Calculated properties

Q: What does r2SCAN give for a single interstitial Ni atom in a-La₂Hf₂O₇ (charge state q = +3, lowest-energy site per supercell, averaged over supercells) (remark: this method missed its lab check; a learned potential made the glass)?
A: The distance from Ni to its nearest atom is 1.81 Å.